{"formula": "Ca2InN", "sg": "Cmcm", "xc": "r2SCAN", "resistivity at 300 K [μΩ cm]": 103}
{"formula": "FeCo2Be", "sg": "P4/mmm", "xc": "r2SCAN", "net moment [μB per atom]": 0.0}
{"formula": "AlS", "sg": "P2/m", "xc": "r2SCAN", "bulk modulus [GPa]": 26}
{"formula": "Ag2MgSnTe4", "sg": "I-4", "case": "temperature: 300", "xc": "Boltzmann equation in PET-MAD, on a structure that the potential relaxed and DFT didn't", "mean lattice thermal conductivity at 300 K by the Boltzmann equation in a learned potential [W/(m K)]": 1.32, "lattice thermal conductivity in its best direction at 300 K by the Boltzmann equation in a learned potential [W/(m K)]": 1.34, "lattice thermal conductivity in its worst direction at 300 K by the Boltzmann equation in a learned potential [W/(m K)]": 1.28, "ratio of the best direction's lattice thermal conductivity to the worst's at 300 K by the Boltzmann equation in a learned potential": 1.05, "mean lattice thermal conductivity with one isotope of each element at 300 K by the Boltzmann equation in a learned potential [W/(m K)]": 1.33, "mean width of the phonons, as a share of their frequency, at 300 K by the Boltzmann equation in a learned potential [%]": 3.84}
{"formula": "MnGaN2", "sg": "Pna21", "xc": "r2SCAN", "energy of formation [eV per atom]": -0.4}
{"formula": "Pt2Ag", "sg": "P-3m1", "xc": "optB86b-vdW", "density [g/cm³]": 17.47, "energy above competing phases [meV/atom]": 30, "states at Fermi level [per eV per atom]": 1.05}
{"formula": "(102)-oriented Sc4InGe3O4 surface", "sg": "P-4m2", "xc": "r2SCAN", "surface energy [J/m²]": 0.9}
{"formula": "GaAl3As4", "sg": "P-43m", "case": "temperature: 300", "xc": "r2SCAN", "lattice thermal conductivity along c at 300 K by the Boltzmann equation in r2SCAN [W/(m K)]": 48.48}
{"formula": "Rb2PdBi2", "sg": "Cmcm", "xc": "HSE06", "calculated band gap [eV]": 0.8}
{"formula": "LaAgTi2O6", "sg": "Pc", "case": "(010) surface", "xc": "r2SCAN", "surface energy [J/m²]": 1.9}
{"formula": "HfTe5", "sg": "Cmcm", "xc": "r2SCAN+D4", "shear modulus [GPa]": 12, "Young's modulus [GPa]": 30}
{"formula": "(010)-oriented YGe2Si surface", "sg": "Cmcm", "xc": "r2SCAN+rVV10", "surface energy [J/m²]": 0.8}
{"formula": "AlVO4", "sg": "P-1", "xc": "BSE on r2SCAN", "linear dichroism of the O K edge [Mb]": 3.53, "depth of the O K edge's first peak under the conduction band by the Bethe-Salpeter equation [eV]": 3.3}
{"formula": "Na2Al4O7", "sg": "P-1", "xc": "PBEsol", "bulk modulus [GPa]": 124}
{"formula": "SnSF", "sg": "P213", "xc": "r2SCAN, for the best-conducting or the mean polarisation", "remark": "above a zero of ε1 at 0.11 eV that is too damped to count", "energy of the lowest plasmon for the best-conducting or the mean polarisation [eV]": 7.39}
{"formula": "Ge2SiSe3", "sg": "P2_1/m", "xc": "r2SCAN+rVV10", "volume [Å³ per atom]": 26}
{"formula": "(010)-oriented Li14Mg4Cd2ZnSi7Te28 surface", "sg": "Cm", "xc": "r2SCAN", "surface energy [J/m²]": 0.4}
{"formula": "YTc2Si2", "sg": "I4/mmm", "xc": "r2SCAN+rVV10", "volume [Å³ per atom]": 17}
{"formula": "Hg2CdZnBr8", "sg": "R3m", "xc": "r2SCAN+rVV10", "shear modulus [GPa]": 8, "Young's modulus [GPa]": 21}
{"formula": "FePdP6", "sg": "C2/m", "xc": "r2SCAN", "net moment [μB per atom]": 0.0}
{"formula": "Y2AlTe2I5", "sg": "C2/m", "xc": "r2SCAN0", "energy of formation [eV per atom]": -1.5}
{"formula": "AlSb", "sg": "Pbam", "xc": "HSE06", "calculated band gap [eV]": 1.6, "lab value": "AlSb (sphalerite, F-43m): band gap 1.6 eV (298 K)"}
{"formula": "ScSnS3", "sg": "R3", "xc": "r2SCAN+rVV10", "energy of formation [eV per atom]": -1.3}
{"formula": "TlV3O8", "sg": "P2_1/m", "xc": "r2SCAN", "bulk modulus [GPa]": 18}